Simulation summary

Calculations on Sc6AlInN8 in P2/m, monoclinic (-1% uniaxial strain along [010]) with DFT (PBE) yield a strain energy per atom of 1.335 meV atom⁻¹ and a uniaxial stress (tension positive) of -3.613 GPa.
With PET-OMat-S (machine-learned potential), we obtain for cubic perovskite SrCoO3 (+1% biaxial strain in the (001) plane, other dimensions held) a strain energy per atom of 1.724 meV atom⁻¹ and a half-trace of the in-plane stress tensor (compression negative) of 2.294 GPa.
With PET-OMat-S+D3(BJ) (machine-learned potential), we obtain for CsK2ScV2O8 in P-3m1, trigonal (-1% uniaxial strain along [11-20]) a strain energy per atom of 0.534 meV atom⁻¹ and a uniaxial stress (tension positive) of -1.081 GPa.
With PET-OMat-S (machine-learned potential), we obtain for RbNiCl3 in P63/mmc, hexagonal (-3% biaxial strain in the (0001) plane, other dimensions held) a strain energy per atom of 6.560 meV atom⁻¹ and a half-trace of the in-plane stress tensor (compression negative) of -1.515 GPa.
Calculations on CoGa2O4 in Fd-3m (+2% uniaxial strain along [110], other dimensions held) with SevenNet-0+D3(BJ) (machine-learned potential) yield a strain energy per atom of 3.369 meV atom⁻¹ and a uniaxial stress (tension positive) of 4.999 GPa.
With PET-OMAD-S (machine-learned potential), we obtain for Ge3Si in P-6m2, hexagonal (-1% uniaxial strain along [0001]) a strain energy per atom of 0.855 meV atom⁻¹ and a uniaxial stress (tension positive) of -1.296 GPa.
With PET-OMat-S (machine-learned potential), we obtain for Ni2HfTiO6 in R3, rhombohedral (+1.6% biaxial strain in the (0001) plane, other dimensions held) a strain energy per atom of 7.574 meV atom⁻¹ and a half-trace of the in-plane stress tensor (compression negative) of 6.732 GPa.
Calculations on HfTi4N5 in I4/m, tetragonal (-3% biaxial strain in the (100) plane) with r2SCAN meta-GGA (remark: doubtful) yield a strain energy per atom of 38.71 meV atom⁻¹.
Calculations on Nb5MoN6 in P-6m2, hexagonal (+1.6% biaxial strain in the (0001) plane, other dimensions held) with MACE-MPA-0 (machine-learned potential) yield a strain energy per atom of 15.27 meV atom⁻¹ and a half-trace of the in-plane stress tensor (compression negative) of 13.64 GPa.
Calculations on Co7Ge2Si2 in P3m1 (-1% biaxial strain in the (10-10) plane) with PET-OMat-S (machine-learned potential) yield a strain energy per atom of 1.792 meV atom⁻¹ and a half-trace of the in-plane stress tensor (compression negative) of -2.312 GPa.
With PET-OMat-S (machine-learned potential), we obtain for Ni4ZnO5 in Immm, orthorhombic (-1.5% biaxial strain in the (001) plane) a strain energy per atom of 4.197 meV atom⁻¹ and a half-trace of the in-plane stress tensor (compression negative) of -4.799 GPa.
With MACE-MPA-0 (machine-learned potential), we obtain for In3GaN2As2 in P-4m2, tetragonal (+2% biaxial strain in the (100) plane) a strain energy per atom of 4.565 meV atom⁻¹ and a half-trace of the in-plane stress tensor (compression negative) of 1.746 GPa.
With DFT (PBEsol), we obtain for KLaSiS4 in P21/m, monoclinic (+2.4% biaxial strain in the (001) plane) a strain energy per atom of 5.301 meV atom⁻¹ and a half-trace of the in-plane stress tensor (compression negative) of 1.429 GPa.
With DFT-LDA, we obtain for Al2In2BiAs2Sb in Pmm2, orthorhombic (-3% uniaxial strain along [010], other dimensions held) a strain energy per atom of 7.808 meV atom⁻¹ and a uniaxial stress (tension positive) of -2.976 GPa.
With DFT (PBE), we obtain for InAgTe2 in P-421m, tetragonal (+4.5% biaxial strain in the (100) plane, other dimensions held) a strain energy per atom of 26.21 meV atom⁻¹ and a half-trace of the in-plane stress tensor (compression negative) of 2.777 GPa.
Calculations on NbW6 in Fmmm, orthorhombic (+1% uniaxial strain along [001]) with GFN1-xTB (tight binding) yield a strain energy per atom of 2.076 meV atom⁻¹ and a uniaxial stress (tension positive) of 3.635 GPa.
Calculations on Zn3GeO4 in R3m, rhombohedral (+0.5% biaxial strain in the (0001) plane) with rev-vdW-DF2 yield a strain energy per atom of 0.316 meV atom⁻¹ and a half-trace of the in-plane stress tensor (compression negative) of 0.990 GPa.
Calculations on Ba2SrTi3O9 in P3m1, trigonal (-1% uniaxial strain along [1-100]) with MACE-MPA-0+D3(BJ) (machine-learned potential) yield a strain energy per atom of 0.860 meV atom⁻¹ and a uniaxial stress (tension positive) of -2.219 GPa.
Calculations on Ga3Al2AsSb4 in Imm2 (+2.25% shear strain between [100] and [001]) with DFT (PBEsol) yield a strain energy per atom of 1.723 meV atom⁻¹ and a shearing stress of 0.888 GPa.
Calculations on MnVO4 in Pmn21 (+2.25% shear strain between [100] and [001]) with PET-OMat-S (machine-learned potential) yield a strain energy per atom of 0.998 meV atom⁻¹ and a shearing stress of 1.310 GPa.
Calculations on cubic K2SiF6 in Fm-3m, cubic (+1.6% uniaxial strain along [001]) with DFT (PBE) yield a strain energy per atom of 0.104 meV atom⁻¹ and a uniaxial stress (tension positive) of 0.374 GPa.
With r2SCAN meta-GGA, we obtain for Bi7Sb in R3m, rhombohedral (-1% uniaxial strain along [0001]) a strain energy per atom of 0.278 meV atom⁻¹ and a uniaxial stress (tension positive) of -0.231 GPa.
Calculations on HfZrTi2Nb2N6 in P3m1, trigonal (-2.4% biaxial strain in the (0001) plane) with MACE-MPA-0 (machine-learned potential) yield a strain energy per atom of 14.93 meV atom⁻¹ and a half-trace of the in-plane stress tensor (compression negative) of -9.457 GPa.
With DFT-LDA, we obtain for Li2TaNbO6 in R-3 (+3.6% biaxial strain in the (0001) plane) a strain energy per atom of 20.27 meV atom⁻¹ and a half-trace of the in-plane stress tensor (compression negative) of 8.470 GPa.